Calculated properties

Formula; Space group; Functional; Remark; Softest optical mode frequency at q = 0 (negative if unstable) [cm⁻¹]
rhombohedral Li2SrAg2P2; R-3m; GGA-PBEsol; -; 71.36
tetragonal ScTi4Ir5; P4/mmm; GGA-PBEsol; -; 43.04
RuAgO4; P-1; GGA-PBEsol; -; 65.52
tetragonal VMoFe2; P4/mmm; GGA-PBEsol; -; 142.3
rhombohedral SrHfP2; R3m; GGA-PBEsol; -; 95.54
monoclinic Ba2V2O7; C2/m; PET-OMAD-S (machine-learned potential); -; 28.22
HfTiInN; P-3m1; GGA-PBEsol; -; 62.61
cubic InNiBi; F-43m; DFT-LDA; -; 126.4
tetragonal ScRhAu2; I4/mmm; SevenNet-0 (machine-learned potential); doubtful: it relaxed to a cell whose proportions differ from the given one's by over 8%; 44.87
tetragonal IrNiO4; I41md; SevenNet-l3i5 (machine-learned potential); -; 58.94
tetragonal Ag2Zn2Sn; P4/mbm; PET-OMAD-S (machine-learned potential); -; 13.60
tetragonal VWPd4; P4/mmm; PET-OMAD-S (machine-learned potential); -; 64.55
tetragonal Lu2MoO6; I-42m; PET-MAD-S 1.6 (machine-learned potential); -; 71.08
trigonal TiNb3C2As2; P3m1; PET-MAD-S 1.6 (machine-learned potential); -; 107.7
RbZnP; P-6m2; MACE-MPA-0 (machine-learned potential); -; 70.61
rhombohedral LaIrAl2; R3m; GGA-PBEsol; -; 95.20
trigonal Cs2PdTeO6; P-3m1; SevenNet-0 (machine-learned potential); -; 12.10
Al2SiTe; I-42d; PET-OMAD-S (machine-learned potential); -; 69.18
rhombohedral AuCu2Sn4; R-3m; PET-OMat-S (machine-learned potential); -; 45.02
tetragonal Mn2Co; I41/amd; MACE-MPA-0 (machine-learned potential); not the ground state; 102.9
tetragonal ScRhCu2; I4/mmm; GGA-PBEsol; -; 151.3
SrRu2O6; P63/mcm; GGA-PBEsol; -; 56.50
Nb6MoCr; I4/mmm; GGA-PBEsol; -; 122.7
Ta2Mn; I4/mmm; MACE-MPA-0 (machine-learned potential); -; 141.8